Computed values

r2SCAN+rVV10 run on wurtzite Al0.67Sc0.33N with Zn on 2.08% of the cation sites and O on 2.08% of the anion sites, zero stress, one Al31Sc16ZnN47O special quasirandom structure (SQS), single-domain (remark: not checked against measurements) finished: stiffness coefficient C11 = 309 GPa, stiffness coefficient C12 = 153 GPa, stiffness coefficient C13 = 134 GPa, stiffness coefficient C33 = 196 GPa, stiffness coefficient C44 = 101 GPa
PBEsol run on polar orthorhombic (Pca21) Hf0.5Zr0.5O2 with Sc on 6.25% of the cation sites and compensating vacancies on 1.56% of the O sites, Hf15Zr15Sc2O63 SQS (one configuration), (001) film, in-plane strain -2% biaxial, single domain, long axis labelled 1, polarization axis labelled 3 with its sense taken from the fluorite parent (remark: not checked against measurements) finished: stiffness coefficient C11 = 425 GPa, stiffness coefficient C22 = 388 GPa, stiffness coefficient C33 = 409 GPa, stiffness coefficient C23 = 149 GPa, stiffness coefficient C13 = 139 GPa, stiffness coefficient C12 = 195 GPa
PBEsol run on wurtzite-type GaN with zinc substituted on 16.7% and hafnium on 16.7% of the cation sites, (0001) film, +2% biaxial strain, one Ga32Zn8Hf8N48 SQS, single-domain (remark: not checked against measurements) finished: stiffness coefficient C11 = 262 GPa, stiffness coefficient C12 = 111 GPa, stiffness coefficient C13 = 102 GPa, stiffness coefficient C33 = 218 GPa, stiffness coefficient C44 = 79 GPa
r2SCAN run on wurtzite AlN with Ga on 12.5% of the cation sites and Y on 12.5% of the cation sites, stress-free, one quasi-random Al36Ga6Y6N48 cell, single domain (remark: not checked against measurements) finished: stiffness coefficient C11 = 326 GPa, stiffness coefficient C12 = 134 GPa, stiffness coefficient C13 = 116 GPa, stiffness coefficient C33 = 306 GPa, stiffness coefficient C44 = 96 GPa
PBEsol run on polar orthorhombic (Pca21) Hf0.5Zr0.5O2 with uncompensated vacancies on 1.56% of the O sites, (111) film at 0% biaxial strain, one quasi-random Hf16Zr16O63 cell, single domain, axis 1 the long one and 3 along the polarization as counted from fluorite (remark: not checked against measurements) finished: stiffness coefficient C11 = 376 GPa, stiffness coefficient C22 = 379 GPa, stiffness coefficient C33 = 359 GPa, stiffness coefficient C23 = 124 GPa, stiffness coefficient C13 = 115 GPa, stiffness coefficient C12 = 150 GPa
PBEsol run on wurtzite-type AlN with magnesium substituted on 8.33% and tin on 8.33% of the cation sites, zero stress, one Al40Mg4Sn4N48 special quasirandom structure (SQS), single-domain (remark: not checked against measurements) finished: stiffness coefficient C11 = 341 GPa, stiffness coefficient C12 = 128 GPa, stiffness coefficient C13 = 104 GPa, stiffness coefficient C33 = 312 GPa, stiffness coefficient C44 = 99 GPa
r2SCAN+rVV10 run on wurtzite-type AlN with zinc substituted on 16.7% and silicon on 16.7% of the cation sites, (0001) film, -3% biaxial strain, one Al32Zn8Si8N48 SQS, single-domain (remark: not checked against measurements) finished: stiffness coefficient C11 = 443 GPa, stiffness coefficient C12 = 183 GPa, stiffness coefficient C13 = 116 GPa, stiffness coefficient C33 = 468 GPa, stiffness coefficient C44 = 100 GPa
LDA run on wurtzite Al0.67Sc0.33N with Ti on 8.33% of the cation sites and C on 8.33% of the anion sites, zero stress, one Al28Sc16Ti4C4N44 special quasirandom structure (SQS), single-domain (remark: not checked against measurements) finished: stiffness coefficient C11 = 303 GPa, stiffness coefficient C12 = 169 GPa, stiffness coefficient C13 = 144 GPa, stiffness coefficient C33 = 158 GPa, stiffness coefficient C44 = 110 GPa
r2SCAN+rVV10 run on polar orthorhombic (Pca21) ZrO2 with Ba on 3.12% of the cation sites and compensating vacancies on 1.56% of the O sites, Zr31BaO63 SQS (one configuration), (111) film, in-plane strain -2% biaxial, single domain, long axis labelled 1, polarization axis labelled 3 with its sense taken from the fluorite parent (remark: not checked against measurements) finished: stiffness coefficient C11 = 400 GPa, stiffness coefficient C22 = 355 GPa, stiffness coefficient C33 = 340 GPa, stiffness coefficient C23 = 115 GPa, stiffness coefficient C13 = 123 GPa, stiffness coefficient C12 = 160 GPa
HSE06 run on ZrO2:Sn (polar orthorhombic, Pca2_1) with Sn on 3.12% of cation sites and 3.12% of O sites vacant, the vacancies uncompensated, zero stress, single Zr31SnO62 SQS, single domain, axis 1 ∥ long axis, axis 3 ∥ P (fluorite reference) (remark: not checked against measurements) finished: stiffness coefficient C11 = 320 GPa, stiffness coefficient C22 = 368 GPa, stiffness coefficient C33 = 360 GPa, stiffness coefficient C23 = 118 GPa, stiffness coefficient C13 = 90 GPa, stiffness coefficient C12 = 120 GPa
PBEsol run on polar orthorhombic (Pca21) HfO2 with Sr on 6.25% of the cation sites and compensating vacancies on 3.12% of the O sites, zero stress, single Hf30Sr2O62 SQS, single domain, axis 1 ∥ long axis, axis 3 ∥ P (fluorite reference) (remark: not checked against measurements) finished: stiffness coefficient C11 = 348 GPa, stiffness coefficient C22 = 345 GPa, stiffness coefficient C33 = 351 GPa, stiffness coefficient C23 = 116 GPa, stiffness coefficient C13 = 111 GPa, stiffness coefficient C12 = 136 GPa
r2SCAN+rVV10 run on polar orthorhombic (Pca21) HfO2 with Sr on 3.12% of the cation sites and compensating vacancies on 1.56% of the O sites, Hf31SrO63 SQS (one configuration), (001) film, in-plane strain +1% biaxial, single domain, long axis labelled 1, polarization axis labelled 3 with its sense taken from the fluorite parent (remark: not checked against measurements) finished: stiffness coefficient C11 = 339 GPa, stiffness coefficient C22 = 380 GPa, stiffness coefficient C33 = 370 GPa, stiffness coefficient C23 = 117 GPa, stiffness coefficient C13 = 98 GPa, stiffness coefficient C12 = 119 GPa
r2SCAN+rVV10 run on polar orthorhombic (Pca21) ZrO2 with Sc on 6.25% of the cation sites and Ta on 6.25% of the cation sites, zero stress, single Zr28Sc2Ta2O64 SQS, single domain, axis 1 ∥ long axis, axis 3 ∥ P (fluorite reference) (remark: not checked against measurements) finished: stiffness coefficient C11 = 369 GPa, stiffness coefficient C22 = 386 GPa, stiffness coefficient C33 = 374 GPa, stiffness coefficient C23 = 125 GPa, stiffness coefficient C13 = 106 GPa, stiffness coefficient C12 = 143 GPa
r2SCAN run on wurtzite-type Al0.75Sc0.25N containing 2.08 at.% substitutional arsenic on an anion basis, zero stress, one Al36Sc12N47As special quasirandom structure (SQS), single-domain (remark: not checked against measurements) finished: stiffness coefficient C11 = 323 GPa, stiffness coefficient C12 = 145 GPa, stiffness coefficient C13 = 121 GPa, stiffness coefficient C33 = 254 GPa, stiffness coefficient C44 = 103 GPa
HSE06 run on polar orthorhombic (Pca21) HfO2 with Ta on 12.5% of the cation sites and compensating vacancies on 3.12% of the cation sites, stress-free, one quasi-random Hf27Ta4O64 cell, single domain, axis 1 the long one and 3 along the polarization as counted from fluorite (remark: not checked against measurements) finished: stiffness coefficient C11 = 336 GPa, stiffness coefficient C22 = 388 GPa, stiffness coefficient C33 = 386 GPa, stiffness coefficient C23 = 120 GPa, stiffness coefficient C13 = 91 GPa, stiffness coefficient C12 = 121 GPa
PBEsol run on wurtzite Al0.67Sc0.33N with Mg on 4.17% of the cation sites and O on 4.17% of the anion sites, stress-free, one quasi-random Al30Sc16Mg2N46O2 cell, single domain (remark: not checked against measurements) finished: stiffness coefficient C11 = 289 GPa, stiffness coefficient C12 = 150 GPa, stiffness coefficient C13 = 132 GPa, stiffness coefficient C33 = 161 GPa, stiffness coefficient C44 = 99 GPa
PBEsol run on polar orthorhombic (Pca21) ZrO2 with Gd on 6.25% of the cation sites and compensating vacancies on 1.56% of the O sites, Zr30Gd2O63 SQS (one configuration), (111) film, in-plane strain -2% biaxial, single domain, long axis labelled 1, polarization axis labelled 3 with its sense taken from the fluorite parent (remark: not checked against measurements; the polar phase is strongly distorted) finished: stiffness coefficient C11 = 348 GPa, stiffness coefficient C22 = 416 GPa, stiffness coefficient C33 = 403 GPa, stiffness coefficient C23 = 144 GPa, stiffness coefficient C13 = 119 GPa, stiffness coefficient C12 = 141 GPa
LDA run on wurtzite Al0.67Sc0.33N with B on 2.08% of the cation sites, stress-free, one quasi-random Al31Sc16BN48 cell, single domain (remark: not checked against measurements) finished: stiffness coefficient C11 = 305 GPa, stiffness coefficient C12 = 157 GPa, stiffness coefficient C13 = 141 GPa, stiffness coefficient C33 = 188 GPa, stiffness coefficient C44 = 103 GPa
LDA run on wurtzite-type AlN with gadolinium substituted on 33.3% of the cation sites, (0001) film, -2% biaxial strain, one Al32Gd16N48 SQS, single-domain (remark: not checked against measurements) finished: stiffness coefficient C11 = 245 GPa, stiffness coefficient C12 = 135 GPa, stiffness coefficient C13 = 132 GPa, stiffness coefficient C33 = 262 GPa, stiffness coefficient C44 = 50 GPa
r2SCAN run on wurtzite GaN with Mg on 12.5% of the cation sites and Ti on 12.5% of the cation sites, stress-free, one quasi-random Ga36Mg6Ti6N48 cell, single domain (remark: not checked against measurements) finished: stiffness coefficient C11 = 314 GPa, stiffness coefficient C12 = 131 GPa, stiffness coefficient C13 = 105 GPa, stiffness coefficient C33 = 309 GPa, stiffness coefficient C44 = 85 GPa
PBEsol run on wurtzite-type AlN with lanthanum substituted on 16.7% of the cation sites, (0001) film, +1% biaxial strain, one Al40La8N48 SQS, single-domain (remark: not checked against measurements) finished: stiffness coefficient C11 = 259 GPa, stiffness coefficient C12 = 118 GPa, stiffness coefficient C13 = 102 GPa, stiffness coefficient C33 = 269 GPa, stiffness coefficient C44 = 76 GPa
HSE06 run on HfO2 (Pca2₁) doped with Zr at 25% of the cation sublattice, zero stress, single Hf24Zr8O64 SQS, single domain, axis 1 ∥ long axis, axis 3 ∥ P (fluorite reference) (remark: not checked against measurements) finished: stiffness coefficient C11 = 378 GPa, stiffness coefficient C22 = 420 GPa, stiffness coefficient C33 = 411 GPa, stiffness coefficient C23 = 133 GPa, stiffness coefficient C13 = 107 GPa, stiffness coefficient C12 = 144 GPa
LDA run on polar orthorhombic (Pca21) HfO2 with Ba on 9.38% of the cation sites and compensating vacancies on 4.69% of the O sites, zero stress, single Hf29Ba3O61 SQS, single domain, axis 1 ∥ long axis, axis 3 ∥ P (fluorite reference) (remark: not checked against measurements; a more distorted form of the stress-free polar phase is lower) finished: stiffness coefficient C11 = 339 GPa, stiffness coefficient C22 = 316 GPa, stiffness coefficient C33 = 312 GPa, stiffness coefficient C23 = 109 GPa, stiffness coefficient C13 = 114 GPa, stiffness coefficient C12 = 136 GPa
LDA run on wurtzite Al0.75Sc0.25N with Si on 8.33% of the cation sites and C on 8.33% of the anion sites, zero stress, one Al32Sc12Si4C4N44 special quasirandom structure (SQS), single-domain (remark: not checked against measurements) finished: stiffness coefficient C11 = 330 GPa, stiffness coefficient C12 = 160 GPa, stiffness coefficient C13 = 134 GPa, stiffness coefficient C33 = 226 GPa, stiffness coefficient C44 = 107 GPa